Computed values

- In0.5Al0.5As grown pseudomorphically on In0.5Ga0.5As(001), As atom (bonded to 2 Al at 2.48 Å and 2 In at 2.62 Å; 2.2 Å into the In0.5Al0.5As from the interface) in a stack: HSE06 hybrid DFT (remark: one small model of the interface; the alloy is an ordered stand-in) intrinsic-atomic-orbital (IAO) charge of As (ground state) -0.30 e
- amorphous In-Ga-Zn oxide (In:Ga:Zn = 2:1:2), In atom (neighbours O at 2.04, 2.06, 2.16 and 2.27 Å; H at 1.80 Å; nearest metal Zn at 2.78 Å; 1.8 Å from the defect) at interstitial H (charge -1; as H on metal; nearest metals In at 1.8 Å, Zn at 1.8 Å, In at 3.0 Å, Zn at 3.1 Å and Zn at 3.2 Å): r2SCAN ΔSCF (remark: not checked against measurements; a learned potential made the glass; usually not the lowest form at this charge; without the cell's charged background, about 0.2 eV higher per unit of positive charge) core-level In 3d binding-energy shift (relative to its element's mean in the defect-free film) -0.43 eV
- Cl-substituted β-Ga2O3(010) (rearranged, initially clean, 2.9 O replaced per nm², 2 Cl per replaced O), 1.37 nm² cell: rev-vdW-DF2//r2SCAN+rVV10 (remark: a rebuilt layer, which a real surface needn't reach) shift of the vacuum level from the unmodified surface (against the potential deep in the slab) -0.32 eV
- Ni (nickel) in Fm-3m, substitutional Cu (Ni site) at the 1/2⟨110⟩ dislocation of edge character, Burgers vector 1/2⟨110⟩, line along ⟨112⟩, glide plane (111), one defect per 8.7 Å of line: RPBE distance from Cu to its nearest atom (in the bulk) 2.53 Å, Löwdin charge of Cu (in the bulk) 0.38 e, Hirshfeld moment of Cu (in the bulk) 0.01 μB
- wurtzite AlN in P63mc, C on Al's site, charge +1, atom: Al with 4 N at 1.86 to 2.00 Å, 3.1 Å from the defect: HSE06 ΔSCF on r2SCAN geometries (remark: such values missed their lab check, which had only other elements) core-level Al 2p binding-energy shift (relative to the perfect crystal) 0.69 eV
- CH3C(CH2)NH2/β-Mo2N(001) (mixed Mo/N termination): rev-vdW-DF2 (remark: this method missed its lab check) adsorption energy (negative if bound) -2.21 eV, formation energy (against CH4(g), NH3(g) and H2(g)) 1.03 eV
- P42/nmc ZrO2 containing 6.25 cation% La, compensating O vacancies on 1.56% and further uncompensated O vacancies on 3.12% of the O sites, stress-free, one quasi-random Zr30La2O61 cell: r2SCAN+rVV10 mean Bader charge of La 2.15 e, mean Bader charge of Zr 2.61 e, mean Bader charge of O -1.36 e
- fluorine substituting for oxygen in amorphous indium zinc oxide with In:Zn = 1:1, at an O site originally bonded to In at 2.08 Å, In at 2.12 Å, In at 2.15 Å, Fermi level at the conduction band minimum, against ½F2 and ½O2: HSE06 hybrid DFT (remark: a learned potential made the glass; not checked against measurements; one site in one model; may include the glass's own relaxation; in a larger cell the conduction band may take its electrons) formation energy (charge -1) -0.24 eV